When CdZn2F6 (Pbcn) is calculated with r2SCAN meta-GGA, the formation energy is -2.55 eV/atom.
We ran r2SCAN meta-GGA on MgGe3O7 (P-1) and found that its cell volume per atom is 9.5 A^3/atom.
When HgFe₂O₄ (Fd3̄m, #227) is calculated with r2SCAN+U, the oxygen evolution overpotential η is 0.95 V, the reaction free energy of the OH* → O* step is 2.18 eV and the ΔG(*OH) is 1.58 eV.
We ran SCAN on Al₇O₉N (C2/m, #12) and found that its cell volume per atom is 9.8 A^3/atom.
When the ScMo₃ (001) surface (P4/nmm, #129) is calculated with DFT (PBEsol), the surface energy σ is 0.87 J m-2.
We ran r2SCAN+rVV10 on Cu₂IBr (I4̄2d, #122) and found that its theoretical density is 5.68 g/cm3, its energy above the lowest-energy combination of other phases is 44 meV per atom and its energy of cohesion is 3.01 eV/atom.
We ran r2SCAN, against HSE06's band edges on Cu incorporated on the Zn sublattice in Mg₂ZnTeS₂ (Cmc2₁, #36) and found that its defect donor level below the conduction band edge is 2.98 eV, its acceptor ionization energy ΔEA from the valence band edge is 1.41 eV and its distance of the deepest charge transition level from the closer band edge is 1.41 eV.
We ran r2SCAN meta-GGA on perovskite NdLuO₃ and found that its static k value is 27.0.